{"compound": "PtNiGeSi(010) surface", "space_group": "Pmc2_1", "system": "film 6.0 angstroms in thickness", "method": "PBEsol", "density of states at the Fermi level [states/eV per atom]": 0.536}
{"compound": "ordered In0.4Al0.6P(100) surface", "space_group": "Imm2", "system": "film 4.0 angstroms in thickness", "method": "PBEsol", "theoretical band gap [eV]": 2.06}
{"compound": "TiBr3", "space_group": "P-1", "method": "PBE+D3(BJ)", "energy of formation [eV/atom]": -1.45, "experimental value": "TiBr3 (BiI3 type, R-3): formation enthalpy -131.5 kcal/mol (298 K)"}
{"compound": "MoPBr", "space_group": "P6_3mc", "system": "sheet, 1 monolayer", "method": "PBE+D3(BJ)", "remark": "doubtful", "electron affinity [eV]": 3.14}
{"compound": "NbWMo(010) surface", "space_group": "Fmm2", "system": "film 9.1 angstroms in thickness", "method": "PBEsol", "density of states within about 0.2 eV of the Fermi level [states/eV per atom]": 0.860}
{"compound": "TaVP2", "space_group": "Imm2", "method": "PET-OMat-S (machine-learned potential)", "shear modulus (Hill average) [GPa]": 106.6, "Young's modulus (Hill average) [GPa]": 266.4, "Poisson's ratio (Hill average)": 0.250, "longitudinal speed of sound in a polycrystal [km/s]": 6.204, "transverse speed of sound in a polycrystal [km/s]": 3.583, "elastic Debye temperature [K]": 483.6}
{"compound": "SnGeBiSb3Te8", "space_group": "Pm", "method": "MACE-MPA-0 (machine-learned potential)", "bulk modulus [GPa]": 37}
{"compound": "CoCuAl3(11-20) surface", "space_group": "P3m1", "system": "film 8.1 angstroms in thickness", "method": "optB86b-vdW", "work function [eV]": 4.75}
{"compound": "beta-Ga2O3(100) surface", "system": "film 12.1 angstroms in thickness", "method": "PBE", "surface energy [J/m2]": 0.47}
{"compound": "Be3CdO4", "space_group": "Pm", "method": "PBEsol0", "theoretical widest gap near the Fermi level [eV]": 4.025, "theoretical gap between filled and empty levels [eV]": 4.025}
{"compound": "ScGe2SbTe5", "space_group": "P3m1", "system": "indium atom occupying a germanium lattice site (site 2 of 2), site fraction 1/8", "method": "rev-vdW-DF2", "remark": "doubtful", "net spin moment of the cell [μB]": 0.143, "largest spin moment on one atom [μB]": 0.019}
{"compound": "MgGeP2", "space_group": "Pna21", "system": "(010) surface, 16.3 Å film", "method": "PBE+D3(BJ)", "remark": "doubtful: it includes the strain energy of another functional's geometry", "surface energy [J/m2]": 0.86}